r2SCAN meta-GGA gives a surface Si vacancy on Si-terminated IrSi(011) (MnP structure) (unreconstructed, termination with the lowest surface energy) (remark: this method missed its lab check on pure metals' adatoms; the perfect crystal would probably distort at 0 K; the crystal distorts easily, so it may depend on the cell; may not be converged with the cell's size) an E_f + Em, diffusion ⊥ [100], stoichiometric, 300 °C of 2.64 eV.